{"compound": "the gas-phase reaction HfCpCl3 + Si(NH2)(OSiH3)3 → Hf(NH2)Cl3 + Si(OSiH3)3(cyclo[CHCHCHCHCH])", "system": "second reactant: a molecular model of an amino group on oxide; surface modeled: silicon oxynitride", "method": "transition-state theory with Eckart tunneling on r2SCAN-D4//ωB97X-D3(BJ)", "remark": "not checked against measurements; another of the model's groups binds in the highest saddle, which may lie too low", "log10 of the bimolecular rate constant in cm³/(molecule·s) at 100 °C (high-pressure limit)": -33.5, "log10 of the bimolecular rate constant in cm³/(molecule·s) at 200 °C (high-pressure limit)": -30.4, "log10 of the bimolecular rate constant in cm³/(molecule·s) at 300 °C (high-pressure limit)": -28.3, "log10 of the bimolecular rate constant in cm³/(molecule·s) at 400 °C (high-pressure limit)": -26.8}
{"compound": "SiOCH model surface of methylated a-SiO2 (2.8 Si-CH3/nm², 1.4 OH/nm²)", "system": "HfCl4 adsorbed on a full inhibitor layer of bis(dimethylamino)dimethylsilane (bound by SiMe2(NMe2)2 + H* → SiC4H12N* + C2H7N; 0.7 per nm²), cell footprint 1.45 nm²", "method": "transition-state theory on HSE06-D3(BJ)//r2SCAN+rVV10", "remark": "not checked against measurements; one patch of a glass that a learned potential made; the slab may have a lower form; with estimated vibrations", "Arrhenius activation energy of molecular desorption at 250 °C [eV]": 0.57, "log10 k_des (k_des in s⁻¹) for desorption of the intact molecule at 150 °C": 9.7, "log10 k_des (k_des in s⁻¹) for desorption of the intact molecule at 250 °C": 11.0, "log10 k_des (k_des in s⁻¹) for desorption of the intact molecule at 350 °C": 11.9}
{"compound": "otherwise H-passivated Si(001)-(2×1) surface", "system": "band of the symmetric Si-H stretch of SiH3 bonded to Ge (one mode per cell) at the reacting site after the step SiH3CH3(g) → SiH3* + CH3* (at the two atoms of one dimer (bare Ge and bare Ge)), cell covering 2.4 square nanometres", "method": "r2SCAN+rVV10", "remark": "the product may have lower forms", "harmonic vibrational frequency [cm^-1]": 2199, "anharmonic frequency (Morse estimate) [cm^-1]": 2121, "ν̃_harm with H replaced by ²H [cm^-1]": 1564}
{"compound": "Mo growth on Mo(321) by thermal ALD with CpMo(η³-allyl)(CO)2 as the precursor and O2 followed by H2 as co-reactants", "system": "doses: 10 Pa for 2 s then 100 Pa for 10 s then 100 Pa for 10 s, with 5 s purges", "method": "a mean-field microkinetic model on optB88-vdW//rev-vdW-DF2 (worse than guessing on published processes)", "remark": "this model missed its lab check; every site acts as a step edge in the model; the precursor already loosens a ligand as it lands; the model has no sink for the precursor's carbon, so any that stays limits growth; saturation is unsure, as dense layers rebuild the surface", "minimum temperature of the ALD window, scanned from 50 to 400 °C [°C]": 300}
{"compound": "IGZO", "space_group": "P2/m", "system": "hafnium–zinc defect pair (Hf(In)–Zn(Ga)), Ga and Zn ordered in rows, charge 0, on the In site with 6 O at 2.17 to 2.23 Å, atom: O with 3 Zn at 1.96 to 2.00 Å and 1 Hf at 2.22 Å, 2.0 Å from the defect", "method": "r²SCAN", "O Bader charge q (ground state) [e]": -1.31, "O Bader charge variation ΔQ with respect to the perfect lattice [e]": -0.01}
{"compound": "electron-induced loss of a singly charged chlorine cation from gas-phase MoCl2I leaving neutral MoClI and 2 free electrons", "method": "PBE0-D3(BJ)//ωB97X-D3(BJ)", "remark": "not checked against measurements", "0 K thermochemical threshold energy [eV]": 16.88}
{"compound": "Si dangling bond back-bonded to three N atoms near the interface of Si3N4 on the polar faces of GaN", "system": "5.1 Å into the amorphous Si3N4 from interface 2, the N face, (000-1), of GaN against Si3N4, total charge 0, reaction: Si-H + H′2 → Si-H′ + HH′", "method": "HISS", "remark": "one path at one site in one model; not checked against measurements", "initial-state energy relative to the isolated neutral passivated site and gas-phase H2 [eV]": 0.43, "final-state energy relative to the isolated neutral passivated site and gas-phase H2 [eV]": 0.43}
{"compound": "CaNi2Si2 (calcium nickel silicide)", "space_group": "I4/mmm", "method": "RPBE + Boltzmann transport", "remark": "the same calculation in r2SCAN missed its lab check", "EMFP at 295 K, ∥ a (ρλ product / phonon-limited resistivity) [nm]": 6.32, "phonon-limited electron mean free path at 295 K along the c axis, calculated as ρλ divided by the phonon-limited resistivity [nm]": 8.97, "electron mean free path along [100], weighted by contribution to the current, at 295 K [nm]": 6.92, "electron mean free path along [001], weighted by contribution to the current, at 295 K [nm]": 9.43}
{"compound": "CHNH adsorbed on the Al-terminated RuAl(100) surface", "method": "r2SCAN+rVV10//rev-vdW-DF2", "remark": "the same calculation in rev-vdW-DF2 missed its lab check", "formation energy (gas-phase references: CH4, NH3, H2) [eV]": 1.48}
{"compound": "wurtzite-type CoO(0001) surface with a bridging OH coverage of 5.7 nm⁻² (model of the native oxide of Co)", "system": "reaction O-H* + HfCl4 → O-HfCl3* + HCl, cell footprint 1.40 nm²", "method": "HSE06-D3(BJ)//r2SCAN+rVV10", "remark": "r2SCAN+rVV10 missed its lab check on barriers; other bonds change too; the products lie above the transition state; the saddle covers only an earlier part of the step; the saddle covers only part of the step", "E_TS − E(separated reactants) [eV]": -2.71}
{"compound": "gas-phase reaction BEtCl2 → BHCl2 + C2H4", "method": "transition-state theory on CCSD(T)//PBE0-D3(BJ)", "remark": "not checked against measurements", "log10[k∞(200 °C)/s⁻¹]": -8.3, "log10[k∞(300 °C)/s⁻¹]": -4.6, "log10[k∞(400 °C)/s⁻¹]": -2.0}
{"compound": "amorphous In-Ga-Zn-O (In:Ga:Zn = 2:1:2)", "system": "In atom (neighbours O at 2.11, 2.13, 2.13, 2.28, 2.32 and 2.38 Å; nearest metal Ga at 3.06 Å; 5.18 Å from the defect) at an O vacancy (charge +1; the missing O was bonded to 1 In, 1 Ga and 1 Zn; nearest metals Ga at 1.8 Å, Zn at 1.9 Å, In at 2.4 Å, Zn at 3.3 Å and Zn at 3.4 Å)", "method": "r²SCAN", "remark": "not checked against measurements; a learned potential made the glass; this method's Ga and In couplings were 30 to 70% too small in two measured radicals; the isotropic part lacks core polarization; this form is never the stable one in HSE06", "isotropic ¹¹⁵In HFCC [MHz]": 37.1, "principal value of A(¹¹⁵In) with the smallest magnitude [MHz]": 36.1, "intermediate-magnitude principal value of the ¹¹⁵In hyperfine tensor [MHz]": 36.3, "¹¹⁵In A-tensor principal value (largest by absolute value) [MHz]": 38.9}
{"compound": "gas-phase reaction HCl + Si(OH)3(Si(OH)3) → SiH(OH)3 + SiCl(OH)3", "system": "second reactant: a molecular model of an oxygen vacancy, which is an Si-Si bond; surface modeled: silica", "method": "ωB97M-V//ωB97X-D3(BJ)", "remark": "not checked against measurements", "Δ‡H at 298 K (singlet PES, referenced to separated reactants) [kJ mol⁻¹]": 81.2}
{"compound": "tungsten", "space_group": "Im-3m", "system": "V(W) migration, matrix self-diffusion", "method": "RPBE on r2SCAN geometries", "activation energy of diffusion with equilibrium vacancies [eV]": 4.92}
{"compound": "gas-phase reaction SiEtF3 → SiHF3 + C2H4", "method": "ωB97M(2)//PBE0-D3(BJ)", "remark": "not checked against measurements", "enthalpy of activation at 298 K (one step) [kJ mol⁻¹]": 364.3}
{"compound": "zinc-blende boron nitride", "system": "chlorine substituting for nitrogen (Cl(N)), q = +1, 1 unpaired spin, defect density 1e20 cm⁻³, without phonon-carrier scattering", "method": "r2SCAN + T-matrix and Boltzmann transport", "remark": "this method missed its lab check on dopants that give free carriers; the defect's scattering is probably a little low; leaves out scattering by the defect's spin or reorientation", "mean phonon-defect scattering rate τ⁻¹ at 3 THz from the force-constant perturbation V_K alone [ns⁻¹]": 0.074, "mean phonon-defect scattering rate τ⁻¹ at 4 THz from the force-constant perturbation V_K alone [ns⁻¹]": 0.25, "mean phonon-defect scattering rate τ⁻¹ at 6 THz from the force-constant perturbation V_K alone [ns⁻¹]": 1.4, "mean phonon-defect scattering rate τ⁻¹ at 8 THz from the force-constant perturbation V_K alone [ns⁻¹]": 5.1, "mean phonon-defect scattering rate τ⁻¹ at 12 THz from the force-constant perturbation V_K alone [ns⁻¹]": 38, "mean phonon-defect scattering rate τ⁻¹ at 16 THz from the force-constant perturbation V_K alone [ns⁻¹]": 130}
{"compound": "an extra Tl atom in amorphous InGaZnO4", "system": "charge +1, mean over cells", "method": "PBEsol on r2SCAN geometries", "remark": "not checked against measurements; a learned potential made the glass; charge or spin leaves the guest in some cells; a lower path may be missing", "migration barrier over 10 Å from the lowest-energy site [eV]": 2.55}
{"compound": "bare Cu(111)", "system": "reaction HfCp(NMe2)3 → C11H22HfN3* + H* (by C-H scission; HfCp(NMe2)3 = (cyclopentadienyl)tris(dimethylamido)hafnium) at a full inhibitor layer of pivalic acid (bound by tBuCOOH → C5H9O2* + ½ H2; 3.4 per nm²), less one molecule per cell,, 1.48 nm² cell, gas at 10 Pa", "method": "transition-state theory on rev-vdW-DF2//r2SCAN+rVV10", "remark": "not checked against measurements; an unconfirmed saddle; assumes that the H is carried off; the inhibitors move aside, over an unknown barrier; with estimated vibrations", "lg(r_net / s⁻¹) per site, competing pathways excluded, T = 150 °C": -10.3, "lg(r_net / s⁻¹) per site, competing pathways excluded, T = 250 °C": -8.8, "lg(r_net / s⁻¹) per site, competing pathways excluded, T = 350 °C": -7.8}
{"compound": "AlMe3 adsorbed on bare α-MoO3(010)", "system": "coverage 0.77 per nm², intact", "method": "r2SCAN+rVV10", "remark": "not checked against measurements; the gap nearly closes, so it's sensitive to the cell and method; at best metastable, as a reacted form is lower in r2SCAN+rVV10", "adsorption energy referenced to ½ (AlMe3)2 [eV]": -0.30}
{"compound": "4H-silicon carbide", "system": "yttrium substituting for silicon (Y(Si)), 4H polytype, charge 0, spin 1/2, on the quasi-cubic site of Si, about Cs symmetry, nucleus: C with 4 Si at 1.91 to 1.95 Å and 1 Y at 2.91 Å, 3.2 Å from the atom with the most spin", "method": "HSE06", "isotropic ¹³C hyperfine coupling constant [MHz]": 1.71, "b(¹³C) (where A∥ = a + 2b) [MHz]": 3.07, "spin density integrated over the atom's Voronoi cell [electrons]": 0.027, "site-projected net spin of s character (PAW sphere) [electrons]": 0.001, "p-orbital spin population in the atom's PAW sphere [electrons]": 0.016}
{"compound": "La6Pd13Zn4", "space_group": "Im-3m", "system": "r2SCAN structure", "method": "HSE06", "mean Fermi velocity v_F [×10⁵ m/s]": 4.79}
{"compound": "isolated system of one neutral tellurium atom and one neutral barium atom", "system": "lowest electronic state found, unrestricted calculation", "method": "scalar-relativistic r2SCAN", "excess of α over β electrons at an interatomic distance of 1 Å": 2, "excess of α over β electrons at an interatomic distance of 1.1 Å": 2, "excess of α over β electrons at an interatomic distance of 1.2 Å": 2, "excess of α over β electrons at an interatomic distance of 1.3 Å": 2, "excess of α over β electrons at an interatomic distance of 1.4 Å": 2, "excess of α over β electrons at an interatomic distance of 1.5 Å": 2}
{"compound": "hafnium disilicide", "space_group": "Cmcm", "system": "vacancy on the hafnium sublattice (V(Hf))", "method": "r2SCAN + defect scattering theory", "remark": "not checked against measurements", "isotropic average of the dilute-limit defect resistivity per at.% [μΩ cm per at.%]": 39.8, "dilute-limit defect resistivity per at.% for current along a [μΩ cm per at.%]": 28.1, "dρ_0,b/dc (c → 0) [μΩ cm per at.%]": 68.6, "residual resistivity increase per at.% of defects along [001], dilute limit [μΩ cm per at.%]": 22.8}
{"compound": "a-InGaO (In:Ga = 1:2)", "system": "Ga atom (bonded to 5 O; 3.46 Å from the defect) at interstitial H (charge -1; as H on metal; nearest metals Ga at 1.5 Å, In at 3.0 Å, In at 3.0 Å, Ga at 3.1 Å and Ga at 3.2 Å)", "method": "r²SCAN", "remark": "such values missed their lab check; a learned potential made the glass; usually not the lowest form at this charge", "C_Q(⁷¹Ga) [MHz]": -23.0, "electric field gradient asymmetry parameter": 0.35}
{"compound": "Ti(CH3)Cl adsorbed on N/Ti-terminated TiN(100)", "method": "RPBE//rev-vdW-DF2", "remark": "the same calculation in rev-vdW-DF2 missed its lab check", "formation energy taking Ti(s), CH4(g), HCl(g) and H2(g) as the reference states [eV]": -0.44}
{"compound": "gaseous Mo(dmae)2", "system": "name: bis(2-dimethylaminoethoxo)molybdenum", "method": "r2SCAN-D4//ωB97X-D3(BJ)", "remark": "the singlet is spin-contaminated, so the true gap may differ much; a ground state's spin is unsure", "electronic energy difference (singlet minus quintet) [eV]": 0.64}
{"compound": "short-circuited TaN(111)/Pca2_1-Hf0.5Zr0.5O2(001)/TaN(111) heterostructure with each electrode terminated by its Ta plane", "system": "8 cation planes thick, ordered alloy, rock-salt TaN strained to fit the film, abrupt single-domain model, polarization counted from cubic fluorite, polarized from bottom to top, with one O moved from the film's outermost layer into the electrode at the bottom interface, one per 79 Å², neutral cell", "method": "r2SCAN+rVV10", "remark": "not checked against measurements; an electrode reconstructed; the defect is spread over several sites", "distance from the moved O to the nearest N (after relaxation) [Å]": 2.76}
{"compound": "bare Ir(111)", "system": "C atom (bonded to 3 C and Ru; one of 2 alike) of intact adsorbed Ru(EtCp)2, coverage 0.98 per nm²", "method": "PBEsol ΔSCF on r2SCAN+rVV10 geometries", "remark": "its lab check passed, but had no case like this; partly dissociated, with a bond stretched by over 18%; at best metastable, as a reacted form is lower; the hole is probably overscreened in this small cell; a charge-transfer final state, so the main line may lie higher", "C 1s core-level binding energy relative to E_F (calibrated against one experimental peak) [eV]": 285.40}
{"compound": "*AlH3Cl → *AlH3 + *Cl on the Al/Sc-terminated Al3Sc(111) facet", "method": "r2SCAN+rVV10//rev-vdW-DF2", "remark": "this method puts whole depositions too far uphill", "reaction energy with each species adsorbed separately [eV]": -0.45}
{"compound": "polar orthorhombic (Pca21) HfO2 with Y on 3.12% of the cation sites, Gd on 3.12% of the cation sites and compensating vacancies on 1.56% of the O sites", "system": "stress-free, one quasi-random Hf30YGdO63 cell", "method": "PBEsol", "remark": "not checked against measurements", "lattice constant a [Å]": 5.244, "b-axis lattice constant [Å]": 5.034, "lattice constant c [Å]": 5.072}
{"compound": "CH3NH(ads) → CH3N(ads) + H(ads) on the Ru(10-11) surface", "method": "harmonic transition-state theory on r2SCAN+rVV10//rev-vdW-DF2", "remark": "the same calculation in rev-vdW-DF2 missed its lab check on barriers", "log10(k_f/s⁻¹) at 200 °C": 7.5, "log10(k_f/s⁻¹) at 300 °C": 8.5, "log10(k_f/s⁻¹) at 400 °C": 9.3, "log10 of the reverse rate coefficient in s⁻¹ per surface site at 300 °C, for unit coverages of the reacting species": -0.3}
{"compound": "YNi4Si (yttrium nickel silicide)", "space_group": "Cmmm", "system": "r2SCAN-optimized geometry with lattice parameters c < a < b", "method": "HSE06", "specific Sharvin conductance, (111) plane [×10¹⁵ S/m²]": 0.619}